Formula; Space group; System; Functional; Remark; Result; measured
Bi2 K1 Mg2 Na1; P4mm; -; PET-OMat-S (machine-learned potential); without LO-TO splitting; highest zone-center phonon 237 cm-1; -
Se2 Te1; C2; -; SG4; -; calculated smallest direct gap 1.044 eV; -
VAg3Au; Cmcm; -; BEEF-vdW; "not the ground state; doubtful"; "density of states within about 0.4 eV of the Fermi level 0.794 states/eV per atom; energy of mixing from VAu4 and VAg4 in the I4/mmm structure 17.96 meV/atom"; -
ZrNbCN; P21/m; -; DFT-LDA; -; density of states within about 0.2 eV of the Fermi level 0.333 states/eV per atom; -
C1 Ge1 Si4; Cm; -; GGA-PBEsol; -; formation energy 0.18 eV/atom; -
InAl2BP4; P3m1; -; GGA-PBEsol; -; formation energy -0.18 eV/atom; -
Rh1 Ta1; Cmcm; -; GGA-PBEsol; -; volume 15.8 Å³/atom; -
Al4 P3 Sb1; P2_1; -; HISS; -; calculated band gap 1.50 eV; -
stannite-type Cu2CdSnSe4; -; -; r²SCAN; -; "lattice constant a 5.852 Å; lattice constant c 11.47 Å; density 5.699 g/cm³; mean distance to the nearest neighbour 2.471 Å"; a = 5.826 Å (tetragonal), density 5.76 g/cm³ (tetragonal, experimental)
Ge1 N1 O2 Sc1; Imma; -; HSE; -; electron effective mass 0.89 m_e; -
Cr4 N1; Cmmm; at 2.5 GPa; HSE; -; density of states within about 0.2 eV of the Fermi level 0.757 states/eV per atom; -
Ag3 Ga1 Sr1; I4mm; -; GGA-PBEsol; -; "density of states within about 0.2 eV of the Fermi level 0.467 states/eV per atom; shear modulus (Hill average) 10.06 GPa; Young's modulus (Hill average) 28.71 GPa; elastic constant C11 95.86 GPa; elastic constant C12 35.56 GPa; elastic constant C13 64.17 GPa"; -
Pt2 S6 Zr1; C2/m; -; DFT-LDA; doubtful: it includes the strain energy of another functional's geometry; formation energy -0.93 eV/atom; -
Ba1 Sb1 Zn2; P4mm; -; GGA-PBEsol; -; volume 27.8 Å³/atom; -
Ba1 Pd2 Sn2; C2/m; +0.8% uniaxial strain along [100]; GGA-PBEsol; -; "density of states within about 0.2 eV of the Fermi level 0.551 states/eV per atom; energy relative to the unstrained cell 0.179 meV/atom; uniaxial stress, positive in tension 0.381 GPa"; -
B1 In2 N2 P1; Imm2; -; r²SCAN; without LO-TO splitting; highest zone-center phonon 859 cm-1; -